Computed values

Q: What does r²SCAN+rVV10 give for NaReSiO6 (space group P2/c)?
A: The average volume per atom is 13 Å3/atom.

Task: estimate the r²SCAN+rVV10 result for Cu2SnTaTe5 (space group P2).
Answer: magnetization M 0.0 μ_B/atom

Task: estimate the r²SCAN result for tetragonal SnGaV$_2$ (space group P4/nmm, #129).
Answer: site magnetic moment (max.) 1.94 μ_B, saturation magnetisation μ_0M_s 0.00 T and abs((N_↑ − N_↓)/(N_↑ + N_↓)) at E$_F$ 0.00 %

Task: estimate the r²SCAN+rVV10 result for monoclinic AlGe$_5$Bi$_2$ (space group Pm, #6).
Answer: density 6.57 g/cc, energy relative to competing phases 50 meV atom⁻¹, atomisation energy per atom 3.59 eV/atom and DOS(E$_F$) 0.11 per eV per atom